DFT results

- amorphous La2Si2O7, one Ne atom: transition-state theory on r2SCAN on r2SCAN+rVV10 geometries (remark: not checked against measurements; a learned potential made the glass; uncertain by an order of magnitude or more; a real film may be far more permeable; in some cells the energy may include a settling of the glass, or the top is approximate, as no saddle converged, or the gas only turns or shifts at the saddle) log10 P (P in mol m⁻¹ s⁻¹ Pa⁻¹, dilute gas, 25 °C, median of 5 cells) -39.5, log10 P (P in mol m⁻¹ s⁻¹ Pa⁻¹, dilute gas, 200 °C, median of 5 cells) -30.0, log10 P (P in mol m⁻¹ s⁻¹ Pa⁻¹, dilute gas, 400 °C, median of 5 cells) -25.1, log10 P (P in mol m⁻¹ s⁻¹ Pa⁻¹, dilute gas, 900 °C, median of 5 cells) -20.3
- glassy CaMgSi2O6, one H2O molecule: transition-state theory on PBE0-D3(BJ) on r2SCAN+rVV10 geometries (remark: not checked against measurements; a learned potential made the glass; may hold only below about 10^-7 Pa; for the intact gas, which may also react with the glass; uncertain by an order of magnitude or more; a real film may be far more permeable; in some cells the gas reacts beyond the saddle, or a lower path may be missing, or one of the path's saddles is unconfirmed, so the barrier may be too low) log10 P (P in mol m⁻¹ s⁻¹ Pa⁻¹, dilute gas, 25 °C, median of 5 cells) -24.0
- glassy GeSe2, one CO molecule, at the bottleneck of one simulation cell, centered 1.98 Å from the nearest atom of the unperturbed glass, shortest guest–host contact O···Se 2.93 Å: transition-state theory on r2SCAN+rVV10 (remark: not checked against measurements; a learned potential made the glass; uncertain by an order of magnitude or more; a real film may be far more permeable) base-10 logarithm of the gas permeability of that cell in mol/(m·s·Pa) at 25 °C in the dilute limit -24.9, base-10 logarithm of the gas permeability of that cell in mol/(m·s·Pa) at 200 °C in the dilute limit -21.2, base-10 logarithm of the gas permeability of that cell in mol/(m·s·Pa) at 400 °C in the dilute limit -19.2
- a-SiO2 with OH:Si = 1:6 (Si36O75H6 cell), one NH3 molecule, at the bottleneck of one simulation cell, centered 2.04 Å from the nearest atom of the unperturbed glass, shortest guest–host contact H···O 2.18 Å: transition-state theory on r2SCAN+rVV10 (remark: not checked against measurements; the glass is a bond-switching model; one of the path's saddles is unconfirmed, so the barrier may be too low; a lower path may be missing; uncertain by an order of magnitude or more; a real film may be far more permeable) base-10 logarithm of the gas permeability of that cell in mol/(m·s·Pa) at 200 °C in the dilute limit -14.1, base-10 logarithm of the gas permeability of that cell in mol/(m·s·Pa) at 400 °C in the dilute limit -14.1
- glassy GeO2, one H2 molecule, at one cell's bottleneck, in a ring of 9 Ge and 9 O atoms, centred 2.29 Å from the nearest atom of the undisturbed glass, closest contact H to O 2.42 Å: transition-state theory on r2SCAN+rVV10 (remark: not checked against measurements; a learned potential made the glass; the top is approximate, as no saddle converged; uncertain by an order of magnitude or more; a real film may be far more permeable) base-10 logarithm of the gas permeability of that cell in mol/(m·s·Pa) at 25 °C in the dilute limit -17.2, base-10 logarithm of the gas permeability of that cell in mol/(m·s·Pa) at 200 °C in the dilute limit -15.4, base-10 logarithm of the gas permeability of that cell in mol/(m·s·Pa) at 400 °C in the dilute limit -14.5